First-principles data

DFT-r2SCAN predicts that the C54 TiSi2(001)/3C-SiC(111) (Si-terminated) coincidence interface with Ni at a substitutional Si site (interfacial area of 0.59 nm² per solute, 3:7 surface-cell matching, rotated 10.7°, strains of 1.6% and 1% applied to SiC, a the shortest and c the longest lattice axis) (remark: not checked against measurements; an idealized interface, with no sites tried inside the SiC) has a bulk-to-free-surface segregation energy of a substitutional solute, bulk TiSi2 to TiSi2 fracture surface (negative ⇒ segregation favoured) of -2.37 eV.
DFT-r2SCAN predicts that Ru replacing Ti at the Ta-terminated WC-type TaN(0001)/C54 TiSi2(001) coincidence interface (interfacial area of 1.38 nm² per solute, 7:19 surface-cell matching, rotated 4.2°, strains of -1.2% and -1.8% applied to TaN, a the shortest and c the longest lattice axis) (remark: not checked against measurements; an idealized interface, with no sites tried inside the TaN; the host has moments that may be an artifact; the conductor would break within itself first) has a free-surface segregation energy E_seg^FS (solute on the TaN fracture surface, referenced to a substitutional site in bulk TiSi2, negative if bound) of 0.52 eV.